Within DFT-PBEsol, SrCo2PAs in #107 is found to have a mean density of states in a window of roughly ±0.2 eV centred on E_F of 0.756 states/eV per atom, a spin polarisation near the Fermi level of 29.53 % and a maximum local spin moment of 0.281 μB.

the CoCu5Al (11-20) surface in #160 (thickness t = 5.1 Å) was studied in DFT-PBEsol (remark: doubtful), where its mean density of states in a window of roughly ±0.2 eV centred on E_F equals 0.570 states/eV per atom.

TaNiGa in #189 was studied in DFT-PBEsol, where its mean density of states in a window of roughly ±0.2 eV centred on E_F equals 0.467 states/eV per atom, its G_H equals 90.59 GPa, its Young's modulus (Voigt–Reuss–Hill average) equals 237.1 GPa, its elastic stiffness c11 equals 314.9 GPa, its elastic stiffness c12 equals 130.9 GPa and its elastic stiffness c13 equals 175.1 GPa.

The (100) surface of Ti2RuNiGe2 in Pmn21 (3.8 Å film) was studied in DFT-PBEsol, where its mean density of states in a window of roughly ±0.2 eV centred on E_F equals 0.772 states/eV per atom.

Within DFT-r2SCAN, the (010) surface of ZrCuSn in Pnma (4.3 Å film) is found to have a mean density of states in a window of roughly ±0.2 eV centred on E_F of 0.715 states/eV per atom.

The (001) surface of VW2 in I4/mmm (9.2 Å film) was studied in r²SCAN+rVV10+SOC, where its mean density of states in a window of roughly ±0.2 eV centred on E_F equals 1.188 states/eV per atom.

the Sr2ZnAl3 (010) surface in #8 (thickness t = 9.4 Å) was studied in OFR2, where its mean density of states in a window of roughly ±0.2 eV centred on E_F equals 0.719 states/eV per atom.

The (100) surface of Sr2MnO3F in P4/nmm (5.7 Å film) was studied in r²SCAN+rVV10 (remark: not the ground state), where its mean density of states in a window of roughly ±0.2 eV centred on E_F equals 0.107 states/eV per atom, its spin polarisation near the Fermi level equals 100 % and its maximum local spin moment equals 3.417 μB.

Within r²SCAN+SOC, Y2Sc2Ge2N in I4/mmm is found to have a mean density of states in a window of roughly ±0.2 eV centred on E_F of 0.791 states/eV per atom.

the Ni3Fe (11-20) surface in #166 (thickness t = 7.4 Å) was studied in DFT-HSE06 (remark: doubtful: the run may have ended in a false, metastable or unconverged electronic or spin state), where its mean density of states in a window of roughly ±0.2 eV centred on E_F equals 0.248 states/eV per atom, its spin polarisation near the Fermi level equals -14.98 % and its maximum local spin moment equals 3.309 μB.

Within BEEF-vdW, the BaMg2Ag4Zn (11-20) surface in #166 (thickness t = 11.5 Å) is found to have a mean density of states in a window of roughly ±0.2 eV centred on E_F of 0.501 states/eV per atom.

The (110) surface of HfZrCoNi in Amm2 (5.0 Å film) was studied in DFT-PBEsol, where its mean density of states in a window of roughly ±0.2 eV centred on E_F equals 0.877 states/eV per atom.